1. Hf2CoAu (P2_1/m), (010) facet, 8.3 Å film: HSE06 hybrid DFT (remark: doubtful: it includes the strain energy of another functional's geometry) surface energy 2.0 J/m²
2. BaLaAl2Ge2 (P-3m1), (11-20) facet, 6.4 Å film: PET-OMAD-S (machine-learned potential) surface energy 0.8 J/m²
3. Mg6RhBi2 (P-62m), (10-10) facet, 21.1 Å film: optB88-vdW (remark: doubtful: it includes the strain energy of another functional's geometry) surface energy 0.6 J/m²
4. ZrCd (P4/nmm), (001) facet, 8.9 Å film: HISS (remark: doubtful: it includes the strain energy of another functional's geometry) surface energy 2.5 J/m²